CrRh4 [I4/m], (110) surface, 4.2 Å film; PBEsol; magnetic moment per atom: 0.4 Bohr magnetons per atom
(100)-oriented FePtNi surface [C2], 8.5 Å thick film; r2SCAN; magnetic moment per atom: 1.5 Bohr magnetons per atom